Calculated properties

trigonal WSSe (space group P3̄m1), two-dimensional (2D) nanosheet, layer count 2 by PET-OMat-S+D3(BJ) (machine-learned potential) -> cleavage energy E_cl 0.6 J/m²